Q: What does DFT (r2SCAN) give for an O interstitial defect (O_i) in TiSi2 (Fddd) (p(O2) = 1 bar, compound formation neglected) (remark: not checked against measurements; beyond the dilute limit, so only a formal value)?
A: The log₁₀ c_eq (dissolved O atoms per host atom, T = 100 °C) is 9.3, the log₁₀ c_eq (dissolved O atoms per host atom, T = 400 °C) is 3.1 and the log₁₀ c_eq (dissolved O atoms per host atom, T = 800 °C) is 0.4.

Task: estimate the r2SCAN+rVV10 result for the reaction H* + H* → H2(g) (recombinative desorption) with one atom from each of two neighbouring top atoms that aren't dimerised (SiH-H and SiH-H) on hydrogen-terminated Si(001)-2×1 surface, in-plane strain +3.0% (positive = tensile) (2.51 nm² surface cell).
Answer: R(H-H) in the transition-state geometry, new bond 0.77 angstrom, R(Si-H) in the transition-state geometry, shorter of the two bonds broken 2.50 angstrom, TS bond length of the longer of the two Si–H bonds that are cleaved 2.50 angstrom and lower bound on the imaginary vibrational wavenumber of the transition state 433 1/cm

Task: estimate the r2SCAN+rVV10 result for F/Al(100) with 18.9 F atoms nm⁻² adsorbed on the originally clean surface (1.27 nm² surface cell) (remark: a rebuilt layer, which a real surface needn't reach).
Answer: average Bader charge of added F bonded to 2 Al, at least one of which lies more than 0.6 Å above it -0.92 e and mean F–Al bond distance for added F coordinated to 2 Al and lying more than 0.6 Å below at least one of them 1.826 angstrom

Task: estimate the scalar-relativistic r2SCAN result for an isolated system of one neutral strontium atom and one neutral ruthenium atom (lowest-energy electronic state found).
Answer: HOMO energy at 1.4 Å -4.36 eV, HOMO energy at 1.5 Å -3.68 eV, HOMO energy at 1.6 Å -3.16 eV, HOMO energy at 1.8 Å -2.47 eV, HOMO energy at 2 Å -3.37 eV and HOMO energy at 2.2 Å -3.54 eV

Q: What does LAK on r2SCAN geometries give for an O atom (bonded to 3 In and 1 Zn; 3.15 Å from the defect) at an O vacancy (charge +2; the missing O was bonded to 4 In; nearest metals In at 2.3 Å, In at 2.3 Å, In at 2.3 Å, In at 2.5 Å and In at 3.3 Å) in amorphous InZnO_x (In/Zn = 1/1) (remark: such values missed their lab check; a learned potential made the glass; the structure isn't a minimum in HSE06; includes a lasting rearrangement of the glass)?
A: The electric quadrupole coupling constant C_Q of the O-17 nucleus is -1.37 MHz.

Q: What does r2SCAN+rVV10 give for rock salt AlN with Mg on 12.5% of the cation sites and Sn on 12.5% of the cation sites (stress-free, one quasi-random Al36Mg6Sn6N48 cell)?
A: The volume per cation site is 17.88 Å3.

Q: What does transition-state theory on ωB97M-V//PBE0-D3(BJ) give for the gas-phase reaction Sc(OiPr)3 + H2O → Sc(OH)(OiPr)2 + iPrOH (remark: not checked against measurements; the saddle lies below the separated products; the reactants first form a complex; the barrier from the reactants' complex may be much higher)?
A: The log10 of the rate per molecule in s⁻¹ at a co-reactant partial pressure of 100 Pa and 400 °C is 6.2.

Task: estimate the hybrid DFT (HSE06) result for wurtzite Al0.67Sc0.33N alloyed with Zn and Hf at 4.17% and 4.17% of the cation sites, respectively (stress-free, Al28Sc16Hf2Zn2N48 SQS supercell, one configuration) (remark: the same calculation in r2SCAN+rVV10 missed its lab check).
Answer: electromechanical coupling coefficient k_t² 24.1 %

Task: estimate the r2SCAN+rVV10 result for the reaction WCl5 → WCl4* + Cl* at a full inhibitor layer of acetylacetone (enol) (bound by Hacac → C5H7O2* + ½ H2; 3.4 per nm²) on clean (100) surface of TiN (1.78 nm² supercell) (remark: not checked against measurements; the adsorbed precursor is ionized, so this holds only at about one per cell).
Answer: activation barrier from the adsorbed state 1.57 eV

Task: estimate the hybrid DFT (HSE06) result for Cu on Al's site in α-Al2O3 (R-3c) (charge +1, spin 1/2, about C1 symmetry, nucleus: O with 3 Al at 1.88 to 1.98 Å and 1 Cu at 1.99 Å, 1.99 Å from the atom with the most spin).
Answer: p-orbital spin population in the atom's PAW sphere 0.154 electrons

Task: estimate the r2SCAN+rVV10 result for the tetragonal (P42/nmc) phase of HfO2 doped with Ca on 6.25% of cation sites, with 3.12% of the O sites vacant for charge compensation (epitaxially strained to the (001) plane of the polar phase at -2% biaxial strain, in its own lowest-energy orientation, single Hf30Ca2O62 SQS) (remark: the tetragonal cell is distorted, and is tetragonal only on average).
Answer: mean Ca charge state from Bader partitioning, positive for electron loss 1.59 e, mean Hf charge state from Bader partitioning, positive for electron loss 2.72 e and mean O charge state from Bader partitioning, positive for electron loss -1.37 e

Q: What does HSE06 on r2SCAN geometries give for a Ga atom (bonded to 4 O; 2.64 Å from the defect) at an O vacancy (charge +2; the missing O was bonded to 2 Ga and 2 Zn; nearest metals Ga at 1.8 Å, Zn at 2.3 Å, Zn at 2.6 Å, Ga at 2.6 Å and Zn at 3.0 Å) in amorphous Ga-Zn oxide (Ga:Zn = 2:1) (remark: such values missed their lab check; a learned potential made the glass; includes a lasting rearrangement of the glass)?
A: The C_Q (e²qQ/h) of ⁷¹Ga is 12.0 MHz.

Q: What does rev-vdW-DF2 give for substitutional Ni at the Si site 1.4 Å below the Si-terminated (011) surface of MnP-type RhSi (axes chosen so that b < a < c) (remark: this method missed its lab check on pure metals)?
A: The substitution energy relative to bulk Si and ferromagnetic bulk Ni is 2.49 eV and the solute segregation energy (zero at the corresponding site 4.2 Å deep, negative where this site is more stable) is -0.18 eV.

Q: What does transition-state theory on optB88-vdW//r2SCAN+rVV10 give for the reaction Hf(NMe2)4 → C8H23HfN4* + H* (by C-H scission; Hf(NMe2)4 = tetrakis(dimethylamido)hafnium) at a full inhibitor layer of 1,2-ethanedithiol (bound by ethanedithiol → C2H4* + 2 S* + H2; 2.0 per nm²) on clean tungsten (110) surface (10 Pa gas pressure, 1.48 nm² cell) (remark: not checked against measurements; the inhibitors move aside, over an unknown barrier; with estimated vibrations)?
A: The activation energy for reaction out of the adsorbed state from the Arrhenius equation at 250 °C is 0.36 eV, the log10 k_fwd (k_fwd in s⁻¹, adsorbed reactant) at 250 °C is 9.6, the decadic logarithm of the reverse reaction rate constant, k in s⁻¹, at 250 °C is 8.1 and the base-10 logarithm of the reactive sticking coefficient, 250 °C is -2.6.

Task: estimate the hybrid DFT (HSE06) result for Mo substituting for Zr (Mo_Zr) in m-ZrO2 (net magnetization 1 μB (q = +1), 2 μB (q = 0)) (remark: such barriers missed their lab check, and real ones can be far lower).
Answer: classical electron-capture energy barrier from the crossing of the configuration-coordinate curves, initial charge +1 0.57 eV and Marcus barrier height for electron trapping at the defect with charge +1 0.61 eV

Task: estimate the DFT-LDA result for antiparallel-stacked bilayer HfSe2 (AbC CbA) (compressed along the stacking direction at 1 GPa, stacking written bottom first, anions in caps) (remark: not checked against measurements).
Answer: energy (enthalpy) with respect to AbC AcB stacking 94.83 meV per unit cell and interlayer spacing d (between the facing atomic planes) 3.357 angstrom

Task: estimate the HSE06 on r2SCAN+rVV10 geometries result for Si-doped t-HfO2 (P42/nmc, 6.25% Si on cation sites) (epitaxially strained to the (111) plane of the polar phase at -2% biaxial strain, in its own lowest-energy orientation, single Hf30Si2O64 SQS) (remark: the same calculation in r2SCAN+rVV10 missed its lab check; the tetragonal cell is distorted, and is tetragonal only on average).
Answer: relative energy with respect to the ferroelectric Pca2_1 film -75.0 meV per formula unit

Task: estimate the DFT (r2SCAN) result for an O atom (bonded to 2 In and 2 Zn; 2.66 Å from the defect) at interstitial H (charge -1; as a hydroxyl; nearest metals Zn at 2.6 Å, In at 2.7 Å, In at 2.7 Å, In at 2.7 Å and In at 2.9 Å) in amorphous InGaZnO4 quenched at 270 K/ps (remark: such values missed their lab check; a learned potential made the glass; it may ionize in a larger cell; metals trap two of the electrons, and in HSE06 such forms are almost never as stable as charge +1).
Answer: electric quadrupole coupling constant C_Q of the O-17 nucleus -0.95 MHz and EFG asymmetry parameter η 0.63

Task: estimate the r2SCAN+rVV10 on rescaled rev-vdW-DF2 geometries result for the NiSi(111) slab with one O atom substituted at the Ni site 0.3 Å below its Ni/Si-terminated surface (b < a < c setting, O relaxes off-site) (remark: the same calculation in rev-vdW-DF2 missed its lab check on pure metals; reference state: a whole plane shifted sideways, so it may depend on the slab's size).
Answer: solute segregation energy (zero at the corresponding site 4.0 Å deep, negative where this site is more stable) -1.89 eV

Q: What does ωB97M-V//ωB97X-D3(BJ) give for dissociative electron ionisation of an isolated AsOBr2 molecule into AsOBr⁺, atomic bromine and 2 outgoing electrons (remark: not checked against measurements)?
A: The E_th (thermochemical, 0 K) is 11.13 eV.

Q: What does r2SCAN-D4//ωB97X-D3(BJ) give for the pre-reactive complex for MoCl5 + Si(OH)(OSiH3)3 → Mo(OSi(OSiH3)3)Cl4 + HCl (gas phase) (doublet; second reactant: a molecular model of a lone silanol; surface modeled: silica) (remark: not checked against measurements)?
A: The enthalpy change from the free reactants at 298 K is -67.2 kJ/mol.

Task: estimate the B3LYP-D4/C-PCM result for the Si-Si bond-breaking attack of HF2⁻(aq) on the Si(OH)3-SiH3 cluster model of silicon (1 further explicit water, etchant at 1 mol/L, associative path) (remark: this method missed its lab check; with so few waters the separated reactants lie too high, so the etchant seems too reactive).
Answer: G(top) − G(bottom) at 25 °C for the two points that set the ωB97M-V barrier 76.9 kJ/mol

Task: estimate the PBE0-D3(BJ)/SMD//B3LYP-D4 result for the aqueous reaction between the OH⁻ anion and Si(OH)2F-H that breaks the Si–H bond (with 3 extra explicit water molecules and 1 M etchant, via an associative route) (remark: this method missed its lab check).
Answer: Gibbs energy change ΔG for forming the prereaction complex from the separated reactants at 25 °C -23.2 kJ/mol, Gibbs free energy of the first transition state (Si-O bond formation) relative to the separated reactants at 25 °C 23.4 kJ/mol, relative free energy ΔG of the adduct IM1 at 25 °C (separated reactants taken as zero) -14.7 kJ/mol, ΔG(isolated reactants → transition state 2) for cleavage of the Si–H bond at 25 °C 20.2 kJ/mol, Gibbs energy of the 2nd intermediate with respect to the infinitely separated reactants at 25 °C (bond ruptured, new group attached to the centre) -6.1 kJ/mol and Gibbs free energy of the product complex relative to the separated reactants at 25 °C -100.2 kJ/mol

Q: What does hybrid DFT (HSE06) give for interstitial Mo in monoclinic HfO2 (P21/c) (charge +3, spin 1/2, about C1 symmetry, nucleus: O with 1 Mo at 2.04 Å and 4 Hf at 2.13 to 2.50 Å, 2.04 Å from the atom with the most spin)?
A: The p-orbital spin population in the atom's PAW sphere is 0.022 electrons.

Task: estimate the PBEsol on HSE06 geometries result for the N–Cu complex (N_O–Cu_i) in α-quartz SiO2 (P3221) (charge +2, spin 1, about C1 symmetry, nucleus: O with 2 Si at 1.66 to 1.67 Å and 1 Cu at 2.21 Å, 3.33 Å from the atom with the most spin).
Answer: isotropic hyperfine parameter a for ¹⁷O -15.0 MHz, anisotropic ¹⁷O hyperfine coupling constant b (A∥ = a + 2b) -6.15 MHz, ¹⁷O quadrupole coupling constant 4.79 MHz and net spin within the atom's Voronoi cell 0.070 electrons

Task: estimate the hybrid DFT (HSE06) result for C on O's site in wurtzite ZnO (P63mc) (charge +1, spin 3/2, about C3v symmetry, nucleus: Zn with 4 O at 1.96 to 1.98 Å, 3.8 Å from the atom with the most spin, mean of 3 alike) (remark: this charge is never the stable one).
Answer: C_Q(⁶⁷Zn) -2.70 MHz, EFG asymmetry parameter η 0.05, net spin within the atom's Voronoi cell -0.001 electrons, atomic s spin population ρ_s (PAW sphere) -0.001 electrons and p-orbital spin population in the atom's PAW sphere -0.001 electrons

Q: What does ωB97M-V//ωB97X-D3(BJ) give for the electron-attachment-induced fragmentation of vapor-phase NbOF2 into NbOF⁻ and neutral F (remark: not checked against measurements; a ground state's spin is unsure)?
A: The E_th (thermochemical, 0 K) is 4.96 eV.

Q: What does r2SCAN+rVV10 with HSE06 band edges give for a P interstitial defect (P_i) in 3R-MoS2 (R3m) (remark: a lower state may be missing)?
A: The 0–0 transition energy for electron capture starting from charge state 0 is 1.20 eV, the lattice relaxation energy for electron capture by the 0 charge state is 0.15 eV, the mean phonon energy of the q → q − 1 electron-capture transition with q = 0 is 37 meV, the lower limit of the Huang-Rhys parameter for electron capture at q = 0 is 4.1, the classical nonradiative multiphonon (NMP) barrier for electron capture in charge state 0 is 1.86 eV and the PL band width W(300 K) for electron capture by the 0 state is 0.22 eV.

Q: What does DFT (r2SCAN) give for layered hexagonal (held flat) AlN with Gd on 33.3% of the cation sites (clamped to the wurtzite phase's (0001) plane at +3% biaxial strain, one quasi-random Al32Gd16N48 cell) (remark: not checked against measurements)?
A: The a lattice parameter is 3.457 angstrom and the lattice constant c is 4.853 angstrom.

Q: What does ωB97M-V/SMD//B3LYP-D4 with 12 explicit outer waters give for the aqueous half-reaction [Sn(H2O)6]⁴⁺ + 2 e⁻ ⇌ [Sn(H2O)5]²⁺ + H2O (remark: the method's mean absolute error on like measurements is 0.19 V)?
A: The standard-state reduction potential referenced to SHE is 0.47 V.

Q: What does rev-vdW-DF2 give for diffusion of the Al vacancy in bulk θ-CuAl2 (remark: the same calculation in r2SCAN missed its lab check)?
A: The diffusion barrier is 0.46 eV.

Task: estimate the r2SCAN+rVV10 result for HNMe2 adsorbed on θ-TaN(0001), with a full layer of NH in the places of the next N (not dissociated, surface concentration 1.12E14 cm-2) (remark: an idealized termination).
Answer: distortion energy of the surface on adsorption 0.03 eV, E_def(adsorbate) 0.00 eV, interaction term of the adsorption energy, with adsorbate and surface in their deformed geometries -0.46 eV and ΔE_c,nl on adsorption (nonlocal dispersion term) -0.27 eV